DFT results

TiMo2WGe8 (Pm) was studied in PW91 (remark: doubtful: it includes the strain energy of another functional's geometry), where its energy relative to the composition-weighted average of TiMo$_3$Ge$_8$ and TiW$_3$Ge$_8$ in their Pm forms equals -0.905 meV/atom.